formula  system  theory  remark  rms width of the whole ESR spectrum from In, Ga and H hyperfine coupling [mT]  standard deviation of the full EPR spectrum due to In, Ga and H hyperfine splittings excluding the largest-contributing nucleus [mT]  fractional spin participation ratio in a supercell of approximately 170 atoms
InGaZnO4 with an amorphous structure  O vacancy holding one H (charge 0; as H on metal; the missing O was bonded to 3 In; nearest metals In at 2.0 Å, In at 2.2 Å, In at 2.3 Å, Zn at 3.1 Å and In at 3.1 Å)  LAK on r2SCAN geometries  not checked against measurements; a learned potential made the glass; the structure isn't a minimum in HSE06; it may ionize in a larger cell; this form is never the stable one in HSE06  258.9  73.6  0.055